Q: What does r²SCAN+rVV10 give for the BaAg2SiSe3S (20-1) surface in Cm?
A: The E_surf is 0.47 J m-2.

Q: What does DFT-r2SCAN give for the hexaindium heptasulfide (10-2) surface in P21/m?
A: The E_surf is 0.28 J m-2.

Task: estimate the DFT-r2SCAN result for the Th4Co17Ir3 (20-21) surface in P-62m.
Answer: E_surf 2.09 J m-2

Task: estimate the DFT-r2SCAN result for the Li3SiS (10-17) surface in R-3m.
Answer: E_surf 0.48 J m-2

Experiment gives ZrO2 (monoclinic, P21/c) a mean surface energy of 3.4 J/m² (surface enthalpy, anhydrous surface, averaged over facets, calorimetry on nanoparticles).
Q: What does DFT-r2SCAN give for the zirconium(IV) oxide (10-11) surface in R-3?
A: The E_surf is 0.95 J m-2.

Q: What does DFT-r2SCAN give for the Ta7N9 (10-10) surface in P321?
A: The E_surf is 2.13 J m-2.

Q: What does DFT-r2SCAN give for the Y2Zn16Al (12-32) surface in R3m?
A: The E_surf is 1.27 J m-2.

Task: estimate the r²SCAN+rVV10 result for the Hg8Cd15SnSe8S16 (11-1) surface in P1.
Answer: E_surf 0.39 J m-2

Task: estimate the DFT-r2SCAN result for the Hf5Sb3 (21-30) surface in P63/mcm.
Answer: E_surf 1.20 J m-2

Task: estimate the DFT-r2SCAN result for the In16SnSe8S15 (110) surface in Cm (remark: perhaps lowered by a distortion).
Answer: E_surf 0.35 J m-2

Q: What does r²SCAN+rVV10 give for the W6OBr3Cl7 (0001) surface in R32 (remark: may be polar)?
A: The E_surf is 1.40 J m-2.

Q: What does DFT-r2SCAN give for the SrCdB2O5 (100) surface in C2/c?
A: The E_surf is 0.83 J m-2.

Q: What does DFT-r2SCAN give for the (010) surface of Nb2GeN in Cmcm?
A: The E_surf is 0.86 J m-2.

Task: estimate the DFT-r2SCAN result for the La4IrCu2Si3HBr (0001) surface in R3m.
Answer: E_surf 0.27 J m-2

Q: What does DFT-r2SCAN give for the (310) surface of Ba4Be4Ge19 in I-43m (remark: may be polar)?
A: The E_surf is 1.05 J m-2.

Task: estimate the DFT-r2SCAN result for the SnGe4Si5 (130) surface in I-4.
Answer: E_surf 1.27 J m-2